{"formula": "orthorhombic Ba2Cu2SO3", "sg": "Fmmm", "xc": "DFT (PBEsol)", "density of states within about 0.4 eV of the Fermi energy [states/eV per atom]": 0.415, "VRH shear modulus G [GPa]": 39.11, "Young's modulus E in the Hill approximation [GPa]": 102.2, "maximum zone-centre phonon frequency ω_max of the modelled cell [cm⁻¹]": 595.4, "Poisson's ratio (Hill)": 0.306, "polycrystalline P-wave velocity [km s⁻¹]": 4.888}
{"formula": "orthorhombic MgAl2", "sg": "Fddd", "case": "germanium-for-aluminum substitution (GeAl) (next to 8 Al and 4 Mg), site fraction 1/16", "xc": "DFT (r2SCAN)", "density of states within about 0.4 eV of the Fermi energy [states/eV per atom]": 0.393}
{"formula": "trigonal IrRhNiAl3", "sg": "P3m1", "case": "neutral iridium vacancy (VIr), supercell size: 36 atoms", "xc": "hybrid DFT (HSE06)", "density of states within about 0.4 eV of the Fermi energy [states/eV per atom]": 0.329}
{"formula": "TaRh7", "sg": "Fm-3m", "xc": "DFT (PBEsol)", "density of states within about 0.4 eV of the Fermi energy [states/eV per atom]": 1.024}
{"formula": "orthorhombic LaAuCuGa2", "sg": "Cmme", "xc": "hybrid DFT (HSE06)", "density of states within about 0.4 eV of the Fermi energy [states/eV per atom]": 0.441}
{"formula": "CrFeNi14", "sg": "P4/mmm", "xc": "DFT (r2SCAN)", "density of states within about 0.4 eV of the Fermi energy [states/eV per atom]": 1.083, "spin polarisation of the electronic states near the Fermi level [%]": -45.79, "largest on-site spin moment [Bohr magnetons]": 3.214}
{"formula": "rhombohedral Mn3GaVSe8", "sg": "R3m", "case": "neutral gallium on the manganese site (Ga_Mn), supercell size: 26 atoms", "xc": "DFT (r2SCAN)", "density of states within about 0.4 eV of the Fermi energy [states/eV per atom]": 0.349, "spin polarisation of the electronic states near the Fermi level [%]": 95.09, "total spin magnetic moment of the cell [Bohr magnetons]": 21.98, "largest on-site spin moment [Bohr magnetons]": 3.846}
{"formula": "monoclinic Zr2MoN3", "sg": "C2/m", "xc": "hybrid DFT (HSE06)", "density of states within about 0.4 eV of the Fermi energy [states/eV per atom]": 0.232}
{"formula": "tetragonal MnPdP", "sg": "P4/nmm", "xc": "DFT (r2SCAN)", "density of states within about 0.4 eV of the Fermi energy [states/eV per atom]": 0.391, "spin polarisation of the electronic states near the Fermi level [%]": -31.86, "largest on-site spin moment [Bohr magnetons]": 2.245}
{"formula": "cubic ZrN", "case": "palladium-for-zirconium substitution (PdZr), site fraction 1/16", "xc": "DFT (r2SCAN)", "density of states within about 0.4 eV of the Fermi energy [states/eV per atom]": 0.312}
{"formula": "LaRhAl11", "sg": "P-1", "xc": "r2SCAN-L", "density of states within about 0.4 eV of the Fermi energy [states/eV per atom]": 0.407}
{"formula": "tetragonal Au4InBiSb2", "sg": "I4/mmm", "xc": "hybrid DFT (HSE06)", "density of states within about 0.4 eV of the Fermi energy [states/eV per atom]": 0.401}
{"formula": "Ta4V5WC5", "sg": "P3m1", "case": "B substituting for C (site 1 of 5), 5% B", "xc": "DFT (r2SCAN)", "density of states within about 0.4 eV of the Fermi energy [states/eV per atom]": 0.416}
{"formula": "orthorhombic AgSn5", "sg": "Fmmm", "case": "copper-for-silver substitution (CuAg), site fraction 1/4", "xc": "DFT (r2SCAN)", "density of states within about 0.4 eV of the Fermi energy [states/eV per atom]": 0.417}
{"formula": "tetragonal La8Ge5As", "sg": "I-4", "xc": "HISS", "density of states within about 0.4 eV of the Fermi energy [states/eV per atom]": 0.540}
{"formula": "tetragonal Pd12AgSn3", "sg": "P4/mmm", "case": "lead-for-tin substitution (PbSn) (site 1 of 2), site fraction 1/6", "xc": "DFT (PBEsol)", "density of states within about 0.4 eV of the Fermi energy [states/eV per atom]": 0.699}